| crystal | space group | system | theory | result |
|---|---|---|---|---|
| triclinic AgTiF6 | P-1 | +1.5% biaxial strain in the (001) plane | hybrid DFT (HSE06) | lowest optical phonon at the zone centre (negative if imaginary) 45.72 cm⁻¹ |
| tetragonal HgZn2YMg | I-4m2 | - | MACE-MPA-0 (machine-learned potential) | lowest optical phonon at the zone centre (negative if imaginary) 66.98 cm⁻¹ |
| YNbO4 | I41/amd | on the lattice of YVO4 | DFT (r2SCAN) | lowest optical phonon at the zone centre (negative if imaginary) -90.69 cm⁻¹; mean electronic relative permittivity 3.885; long-wavelength refractive index (mean over directions) 1.971; birefringence (extraordinary less ordinary index) 0.133 |
| InGa4P4Sb | R3m | - | PET-MAD-S 1.6 (machine-learned potential) | lowest optical phonon at the zone centre (negative if imaginary) 37.51 cm⁻¹ |
| GaInO3 II | - | at 3 GPa | DFT-PBEsol | lowest optical phonon at the zone centre (negative if imaginary) 83.56 cm⁻¹ |
| rhombohedral ordered SnS0.4Se0.4Te0.2 | R3m | - | DFT (r2SCAN) | lowest optical phonon at the zone centre (negative if imaginary) 30.58 cm⁻¹ |
| hexagonal Ti5Mg | P-6m2 | at 10 GPa | EAM (force field) | lowest optical phonon at the zone centre (negative if imaginary) 63.38 cm⁻¹ |
| M-TaYO4 | - | +3% uniaxial strain along [100], other dimensions held | PBE0 | lowest optical phonon at the zone centre (negative if imaginary) 102.1 cm⁻¹ |